Calculated properties

vdW-DF-cx gives trigonal Al₃As₂Se (P3̄m1) an atomic volume of 19.1 Å³ per atom.
PBEsol predicts that orthorhombic In₄AuAgYb₂ (Amm2) (-1.5% strain applied along the [010] axis) (remark: doubtful: the average over energy may be far from the value at the Fermi level itself, and can even change the other way) has a DOS near EF (about ±0.2 eV) of 2.073 states/eV per atom.
r²SCAN predicts that rhombohedral In₇N₂P₂Sb₃ (R3m) has a lattice parameter a of 4.175 Å, a cell parameter along the c axis of 73.18 Å, a mass density of 5.677 g cm⁻³ and a nearest-neighbor distance averaged over all atoms of 2.474 Å.
MACE-MPA-0 (machine-learned potential) predicts that Li2RuO3 (C2/m) (C2 order with 50% unlike pairs) (remark: doubtful: it relaxed to a cell whose proportions differ from the given one's by over 8%) has an E_form of -1.64 eV per atom.